Simulation summary

Mg31NiO32 (R-3m) by r2SCAN+U => incompressibility 168 GPa
Cs2CdSn (Cmcm) by r2SCAN+rVV10 => modulus of elasticity in shear 5 GPa, modulus of elasticity 14 GPa